Computed values

Crystal & Space group & Case & Theory & Remark & Result \\
\hline
BiCu$_{4}$Ag & #216 & $\mathrm{Pt_{Ag}}$ center, substitution level 1/4 & DFT-LDA & doubtful & substitution energy -0.23 eV \\
ScSiSe$_{3}$ & - & $\mathrm{Tl_{Si}}$ center in a sheet, substitution level 1/8 & DFT-LDA & - & total magnetization of the cell 0.997 μ_B; largest single-site spin moment (m$_{max}$) 0.102 μ_B \\
MgCa$_{2}$Se$_{3}$ (100) & #71 & slab thickness = 4.0 Å & GGA-PBEsol & - & surface energy σ 0.65 J/m^2 \\
Al$_{3}$PAsSb (100) & #20 & slab thickness = 8.7 Å & GGA-PBEsol & - & surface energy σ 1.09 J/m^2 \\
SrRh6Ge3Si & P-6m2 & neutral C interstitial, 33-atom cell, from the pure elements & PET-OMat-S (machine-learned potential) & - & energy of formation 2.04 eV \\
CoLaSb$_{2}$ (100) & #129 & slab thickness = 8.7 Å & r2SCAN meta-GGA & - & net magnetic moment μ 0.29 Bohr magnetons per atom \\
Zr$_{4}$HfC$_{5}$ (110) & #139 & slab thickness = 4.7 Å & HSE06 hybrid DFT & - & density of states within about 0.2 eV of the Fermi energy 0.050 states/eV per atom \\
Sr4SSe3 & P2/c & (110) surface, 11.0 Å film & HSE06 hybrid DFT & - & theoretical band gap 3.39 eV \\
cubic ReO$_{3}$ & #221 & - & GGA-PBEsol & - & density of states within about 0.4 eV of the Fermi energy 0.233 states/eV per atom \\
Nb$_{3}$ZrC$_{4}$ & #166 & - & AM05 & - & density of states within about 0.4 eV of the Fermi energy 0.340 states/eV per atom \\
Al$_{2}$Ga$_{3}$In$_{3}$As$_{8}$ & #8 & $\mathrm{Si_{Al}}$ center (site 1 of 2), substitution level 1/6 & GGA-PBEsol & doubtful & substitution energy 1.49 eV \\
InAu$_{4}$ & #12 & neutral $\mathrm{In_{Au}}$ center, in the gold-rich limit, using a cell of 30 atoms & PET-OMat-S (machine-learned potential) & - & energy of formation 0.55 eV \\
Mn$_{2}$TiO$_{6}$ & #162 & - & EV93 & not the ground state & hole eff. mass (directional harmonic avg.) 1.281 m0; largest single-site spin moment (m$_{max}$) 2.724 μ_B \\
Mg2HgZn2Se5 & R3m & (11-20) surface, 6.2 Å film & HSE03 & - & theoretical band gap 2.44 eV \\
Zn$_{2}$WTi$_{3}$ & #123 & $\mathrm{Ga_{Zn}}$ center, substitution level 1/8 & HSE06 hybrid DFT & - & density of states within about 0.4 eV of the Fermi energy 0.567 states/eV per atom \\
LaYRh2Ge4 & C2/m & - & HISS & - & density of states within about 0.4 eV of the Fermi energy 0.285 states/eV per atom \\
In$_{4}$Ag (110) & #139 & slab thickness = 9.3 Å & GGA-PBEsol & doubtful & density of states within about 0.2 eV of the Fermi energy 0.457 states/eV per atom \\
CdCa$_{2}$O$_{3}$ & #164 & - & r2SCAN meta-GGA & - & average volume per atom 13.6 Å³/atom \\
MnBaS$_{2}$O$_{8}$ & #148 & neutral $\mathrm{V_{O}}$ center (3-fold site), 36-atom supercell, referenced to the pure elements & HSE06 hybrid DFT & doubtful: it includes the strain energy of another functional's geometry & energy of formation 2.95 eV \\
Zn$_{3}$Au$_{4}$Pd$_{2}$Mg$_{3}$ & #44 & - & GGA-PBEsol & - & mass per unit volume 11.27 g cm⁻³; mean nearest-neighbor separation 2.689 Å; unit-cell parameter a 4.452 Å; unit-cell parameter b 13.40 Å; lattice parameter c 6.274 Å; average distance from Pd to its 12 nearest neighbors 2.854 Å \\
ZnRhIrTa & #119 & neutral $\mathrm{Ta_{Zn}}$ center, 32-atom supercell, referenced to the pure elements & GGA-PBEsol & - & energy of formation 0.69 eV \\
Pd12CuSn3 & P4/mmm & Ge substituting for Sn (site 1 of 2), 1 in 6 & HSE06 hybrid DFT & - & substitution energy 0.31 eV \\
Al$_{3}$N$_{2}$As & #186 & - & LDA+SOC & - & density of states within about 0.4 eV of the Fermi energy 0.154 states/eV per atom \\
MnCo3Ni4Al8 & I4/mmm & - & r2SCAN meta-GGA & - & density of states within about 0.4 eV of the Fermi energy 0.381 states/eV per atom; spin polarisation of the electronic states near the Fermi level -3.02 %; largest single-site spin moment (m$_{max}$) 3.373 μ_B \\